Calculated properties

At the r²SCAN level, CaPrSe2 (space group P4/mmm) shows an enthalpy of formation of -2.19 eV/atom. At the HSE06+D3 level, Bi3InS6 (space group No. 160) shows an enthalpy of formation of -0.46 eV/atom. At the r2SCAN+D4 level, NbSI2 (space group No. 1) shows an enthalpy of formation of -0.73 eV/atom. According to r²SCAN, Hf(CN2)2 (hafnium carbodiimide) (space group No. 60) has an enthalpy of formation of -0.63 eV/atom. According to r²SCAN, Cd2In3 (space group No. 220) has an enthalpy of formation of 0.11 eV/atom. According to r²SCAN, K2Zn3Sn2Sb6 (space group No. 82) has an enthalpy of formation of -0.23 eV/atom. At the GGA-PBEsol level, Ca2Pd6P (space group No. 225) shows an enthalpy of formation of -0.77 eV/atom. According to r2SCAN+U, Cr3(P2O7)2 (space group No. 2) has an enthalpy of formation of -2.43 eV/atom. According to r²SCAN, Ca2In2Te3 (space group No. 166) has an enthalpy of formation of -1.20 eV/atom. At the r2SCAN+rVV10 level, Mg3IrPt2Bi3 (space group No. 156) shows an enthalpy of formation of -0.44 eV/atom. At the rev-vdW-DF2 level, Ge2Si2BrCl (space group P-3m1) shows an enthalpy of formation of -0.39 eV/atom. According to r²SCAN, NaCaNi2H6 (space group No. 225) has an enthalpy of formation of -0.39 eV/atom.